First-principles data

With r2SCAN+rVV10 with HSE06 band edges, we obtain for Pb at the Bi position in Bi6WO12 (R-3, #148) a ZPL of the conduction-band-to-defect transition (initial charge state 0) of 2.57 eV, a structural relaxation energy after a defect of charge 0 captures an electron of 0.83 eV, an average phonon energy for electron capture in charge state 0 of 53 meV, a S (Huang–Rhys, lower bound) for e⁻ capture at q = 0 of 15.7, a classical barrier for nonradiative electron capture in the 0 charge state of 0.91 eV and a vertical emission energy for radiative electron capture by the 0 state of 1.74 eV.

Calculations on Bi8Se7 (P-3m1) with r2SCAN+rVV10 yield a formation energy per atom of -0.34 eV per atom.

Calculations on a Ba3Fe2PtO9(001) slab (C2/m, #12) (Ba3O3 termination above Fe2PtO6) with r2SCAN yield a vacuum work function of 2.48 eV.

Calculations on a Ge2Sb2S5(11-21) slab (P-3m1, #164) (a half-occupied layer of S termination above Sb, S and Ge) with r2SCAN+rVV10 yield an outward relaxation of surface S atoms relative to the slab center of 0.02 Å.

Calculations on a pair made of Fe at the Ga position and C at the O position in monoclinic Ga2O3 with HSE06 (remark: the host may rearrange around C_O–Fe_Ga(+5); C_O–Fe_Ga(+5) may not be converged) yield a charge-state transition level (5+/3+) referenced to the VBM of 1.87 eV and a charge-state transition level (5+/3+) under the CBM of 2.31 eV.

With r2SCAN, we obtain for a G-phase MnAl12(310) slab (Al termination above 2 Al) an atom-projected moment m of the Mn atoms closest to the surface of 3.11 Bohr magnetons.

Calculations on a B19 TiPd(001) slab (Pmma, #51) (Ti termination above Pd) with r2SCAN yield an isotropic surface stress f (tensile positive) of 0.8 N/m.

Calculations on the (010) surface of VO(S2O7)(SO4) (P-1, #2) (O termination above O and O, from the bulk band edges) with HSE06 yield an ionization potential (IP) of 9.07 eV.

Calculations on In and Si on each other's sites in In2Si2O7 (C2/m) (charge: 0) with r2SCAN yield an antisite pair formation energy (nearby sites) of 4.41 eV.

With r2SCAN, we obtain for a CrH2(110) slab (I4/mmm, #139) (2 H termination above Cr and, on the other side, Cr termination above 2 H) a mean E_surf of 1.81 J/m² and a mean direction-averaged surface stress (tensile positive) of 1.3 N/m.

Calculations on the (010) surface of monoclinic As2Se3 (P21/c) (ending in Se over Se and As) with r2SCAN+rVV10 yield a theoretical energy gap at the surface of 1.50 eV.

With r2SCAN with HSE06 band edges, we obtain for N at the O position in CaGe4O9 (C2, #5) (site 2a at 0 0.23 0) a charge-state transition level (0/-) referenced to the VBM of 2.50 eV and a charge-state transition level (0/-) under the CBM of 2.66 eV.

With HSE06, we obtain for the (11-20) surface of SrNi2F6 (P-31m) (ending in 2 F over F, from the bulk band edges) an electron affinity χ of 2.16 eV.

With r2SCAN, we obtain for the (100) surface of HfNbCoSi2 (C2/m) (ending in Hf over Si) an isotropic surface stress f (tensile positive) of 2.1 N/m.

Calculations on Fe on Ga's site next to Sn on Ga's site in wurtzite GaN (P63mc) with HSE06 (remark: shallow levels aren't counted) yield a highest thermodynamically stable charge state of 1 e and a minimum stable charge of 0 e.

Calculations on an ordered Sn0.75Ge0.25O2(011) slab (Immm, #71) (2 O termination above SnGe, from the bulk band edges) with HSE06 yield an ionization potential (IP) of 9.18 eV.

With r2SCAN, we obtain for a SmCu4Ag(100) slab (F-43m, #216) (a half-occupied layer of Ag termination above 2 Cu) an isotropic surface stress f (tensile positive) of 0.7 N/m.

With r2SCAN+rVV10, we obtain for a neutral S vacancy in Bi2In4S9 (P2_1/m, #11) (site 2e at 0.37 0.25 0.26, S-rich) a ΔEf of 1.98 eV.

With r2SCAN, we obtain for In interstitial migration in rhombohedral YOF (q = +3) (remark: r2SCAN's barrier changed by +0.36 eV from the smaller supercell to the larger, so it may not be converged in the cell's size; In r2SCAN the search met a form with two or more host atoms on other elements' sites, 3.2 eV under the path's top; The lowest form's or the saddle's largest moves, in the smaller cell and then in HSE06, add up to over 0.8 Å, so HSE06's value is less sure) a migration energy for two-dimensional diffusion in the (0 0 1) plane of 3.51 eV and an Em (3D, upper bound) of 3.96 eV.

With r2SCAN on a learned potential's paths, we obtain for Y migration by the vacancy mechanism in perovskite YGaO3 (Pnma) (charge: 3, path: the easiest) a diffusion barrier of 3.41 eV.

Calculations on a pair made of N at the O position and Ga at the Mg position in MgO (Fm-3m, #225) with HSE06 (remark: Ga_Mg–N_O(+4) may not be converged) yield a pairing energy for Ga_Mg^• + N_O^••• → (Ga_Mg–N_O)^•••• (positive if bound) of -0.75 eV.

Calculations on a pair made of an interstitial H atom and an interstitial H atom in cubic In2O3 with HSE06 (remark: shallow levels aren't counted) yield an only stable charge state of 2 e.

Calculations on a neutral Ti vacancy in BaTi4O9 (Pmmn, #59) (site 4e at 0.25 0.54 0.69, Ti-rich) with r2SCAN yield a ΔEf of 12.15 eV.

With r2SCAN with HSE06 band edges, we obtain for O vacancy in CaAs2O6 (P-31m) (remark: further charges may be stable) a number of unpaired electrons (q = +2) of 0.00, a number of unpaired electrons (q = 0) of 0.00, a number of unpaired electrons (q = -1) of 1 and a number of unpaired electrons (q = -2) of 0.00.